First-principles data

wurtzite GaN, complex formed by a vacancy on the nitrogen sublattice and substitutional zinc on the gallium site, charge +1, spin 1/2, about Cs symmetry, nucleus: Ga with 3 N at 1.90 Å, with the most spin, mean of 2 alike / PBEsol on HSE06 geometries (remark: this charge is never the stable one; the isotropic part lacks core polarization) / isotropic hyperfine parameter a(⁶⁹Ga) 171 MHz / b(⁶⁹Ga) (axial hf term, A∥ = a + 2b) 32.1 MHz